Computed values

monoclinic ErPtF7 in P21/c by r2SCAN shifted to the HSE06 gap => index of refraction for b-polarized light (589 nm) 1.64, n(589 nm) nearly ⊥ ab 1.64, RI at 589 nm (vibration direction 10° from a) 1.65
orthorhombic V3MoRu2 in Cmmm by r2SCAN => average interband ε₂ between 800 and 2500 nm 61
cubic Sr2ZnRhO6 in Fm-3m by r2SCAN => ΔE_f -1.89 eV/atom
hexagonal RaLuSi4N7 in P63mc by HSE06 => theoretical minimum direct band gap 4.49 eV, theoretical band-gap energy (incl. SOC) 4.31 eV, theoretical lowest direct energy gap with spin–orbit effects 4.49 eV
tetragonal PtCu4 in I4/m by r2SCAN => reflectance at 450 nm 55 %, reflectance at 550 nm 61 %, reflectance at 633 nm 64 %, reflectance at 650 nm 64 %
Rb2TaCl6 in I4/mmm by r2SCAN+rVV10 => ΔE_f -2.00 eV/atom; vs experiment: Rb2TaCl6 (phase not stated): formation enthalpy = -1669 kJ/mol, or -1.922 eV/atom (single crystal, 298 K)
monoclinic Rb2SiS4 in C2/m by r2SCAN+rVV10 shifted to the HSE06 gap => photon energy at which the direct absorption coefficient reaches 1 μm⁻¹ 4.04 eV, theoretical energy difference ΔE (absorption onset minus band gap) 0.44 eV, photon energy at which the direct absorption coefficient reaches 10 μm⁻¹ 4.22 eV, direct absorption coefficient at 589 nm 0.00 per μm, maximum theoretical PV efficiency for a 0.5-micrometer-thick absorber (direct absorption only) 0.1 %
tetragonal Sr2Pd4InSb3 in P-4m2 by r2SCAN => real permittivity ε′ at 633 nm -6.2, imaginary part of the dielectric function at 633 nm 10
monoclinic SrSiS3 in P21/c by r2SCAN+rVV10 => mean net atomic charge of Sr from Bader analysis 1.59 e, mean net atomic charge of Si from Bader analysis 2.69 e, mean net atomic charge of S from Bader analysis -1.43 e
MgPd4Sn5 in C2/m by r2SCAN => reflectance at 450 nm 59 %, reflectance at 550 nm 65 %, reflectance at 633 nm 65 %, reflectance at 650 nm 65 %
rhombohedral NaCa3IrO6 in R-3c by r2SCAN => ΔE_f -2.35 eV/atom
orthorhombic Cs3Rb4Au5O2 in Immm by r2SCAN => principal EFG component V_zz at the Rb site -6.43 ×10²¹ V/m², quadrupole asymmetry parameter for rubidium 0.39, absolute value of eQV_zz/h at the rubidium nucleus 20.8 MHz, highest zero-field quadrupole resonance frequency of the Rb nuclei 10.7 MHz, principal EFG component V_zz at the O site 10.7 ×10²¹ V/m², quadrupole asymmetry parameter for oxygen 0.18